DFT results

formula	symmetry	method	remark	highest-frequency Γ mode without LO–TO splitting [1/cm]
Sr2TiO3F2	P4/nmm	r2SCAN	without LO-TO splitting	893
Ga2TiF8	C2/m	r2SCAN+U	without LO-TO splitting	612
Cr2VO5	I4_1/amd	r2SCAN+U	without LO-TO splitting	874
ScNbS4	C2/m	r2SCAN+rVV10	has imaginary modes; without LO-TO splitting	357
AgInF5	Immm	r2SCAN	has imaginary modes; without LO-TO splitting	607
Sr3Nb2O7	I4/mmm	r2SCAN	has imaginary modes; without LO-TO splitting	621
Bi3CuO6	Cmc2_1	r2SCAN	has imaginary modes; without LO-TO splitting	536
RbFeSe2	C2/c	r2SCAN+rVV10	without LO-TO splitting	304